First-principles data

[PBEsol on HSE06 geometries] diamond cubic Si, F_i-O_i, charge 0, spin 1/2, about Cs symmetry, nucleus: Si with 4 Si at 2.33 to 2.36 Å, 5.45 Å from the atom with the most spin (remark: this charge is never the stable one): integrated spin magnetization in the atom's Voronoi volume = 0.007 electrons